First-principles data

r2SCAN with spin–orbit coupling run on Cu3TaS4 (Pmn21) finished: spin splitting ΔE_VB = 0.00 meV, coefficient α of the SOC-induced valence-band spin splitting = 0.11 eV Å, CB spin splitting = 25 meV
r2SCAN with spin–orbit coupling run on CsKLiBr3 (Cmcm) finished: spin splitting ΔE_VB = 0.00 meV, coefficient α of the SOC-induced valence-band spin splitting = 0.00 eV Å, CB spin splitting = 0.00 meV, linear spin-splitting coefficient of the conduction band = 0.00 eV Å
r2SCAN with spin–orbit coupling run on Rb2AgInAs2 (Ibam) finished: spin splitting ΔE_VB = 0.00 meV, coefficient α of the SOC-induced valence-band spin splitting = 0.00 eV Å, CB spin splitting = 0.00 meV, linear spin-splitting coefficient of the conduction band = 0.00 eV Å
r2SCAN with spin–orbit coupling run on CsKCaH4 (I4mm) finished: spin splitting ΔE_VB = 52 meV, CB spin splitting = 0.00 meV
r2SCAN with spin–orbit coupling run on NaBa2LaS4 (P2/m) finished: spin splitting ΔE_VB = 0.00 meV, coefficient α of the SOC-induced valence-band spin splitting = 0.00 eV Å, CB spin splitting = 0.00 meV, linear spin-splitting coefficient of the conduction band = 0.00 eV Å
r2SCAN with spin–orbit coupling run on Cs2LiYF6 (Fm-3m) finished: spin splitting ΔE_VB = 0.00 meV, coefficient α of the SOC-induced valence-band spin splitting = 0.00 eV Å, CB spin splitting = 0.00 meV, linear spin-splitting coefficient of the conduction band = 0.00 eV Å
r2SCAN with spin–orbit coupling run on alpha-Zn3V2O8 finished: spin splitting ΔE_VB = 0.00 meV, coefficient α of the SOC-induced valence-band spin splitting = 0.00 eV Å, CB spin splitting = 0.00 meV, linear spin-splitting coefficient of the conduction band = 0.00 eV Å
r2SCAN with spin–orbit coupling run on TiTeSe4 (Imma) finished: spin splitting ΔE_VB = 0.00 meV, coefficient α of the SOC-induced valence-band spin splitting = 0.00 eV Å, CB spin splitting = 0.00 meV, linear spin-splitting coefficient of the conduction band = 0.00 eV Å
r2SCAN with spin–orbit coupling run on C2H4K2N8O2 (P21/c) finished: spin splitting ΔE_VB = 0.00 meV, coefficient α of the SOC-induced valence-band spin splitting = 0.00 eV Å, CB spin splitting = 0.00 meV, linear spin-splitting coefficient of the conduction band = 0.00 eV Å
r2SCAN with spin–orbit coupling run on CaMgAsCl (R-3m) finished: spin splitting ΔE_VB = 0.00 meV, coefficient α of the SOC-induced valence-band spin splitting = 0.00 eV Å, CB spin splitting = 0.00 meV, linear spin-splitting coefficient of the conduction band = 0.00 eV Å
r2SCAN with spin–orbit coupling run on Sr2SbI (R-3m) finished: spin splitting ΔE_VB = 0.00 meV, coefficient α of the SOC-induced valence-band spin splitting = 0.00 eV Å, CB spin splitting = 0.00 meV, linear spin-splitting coefficient of the conduction band = 0.00 eV Å
r2SCAN with spin–orbit coupling run on CaZr4O9 (C2/m) finished: spin splitting ΔE_VB = 0.00 meV, coefficient α of the SOC-induced valence-band spin splitting = 0.00 eV Å, CB spin splitting = 0.00 meV, linear spin-splitting coefficient of the conduction band = 0.00 eV Å